DFT results

[LAK on r²SCAN geometries] a-InGaZnO₄ at a low density of 4.75 g/cm³, H atom (neighbours In at 1.78 Å (which has 4 O), Zn at 1.81 Å (3 O); nearest O at 2.40 and 2.72 Å) at an O vacancy holding one H (charge +1; as H on metal; the missing O was bonded to 1 In, 1 Ga and 1 Zn; nearest metals Zn at 1.8 Å, Ga at 2.2 Å, In at 2.2 Å, Ga at 3.2 Å and Zn at 3.7 Å) (remark: such values missed their lab check, which had only other elements; a learned potential made the glass): ²H quadrupole coupling C_Q (eQV_zz/h) = 0.049 MHz, asymmetry parameter of the nuclear quadrupole interaction = 0.64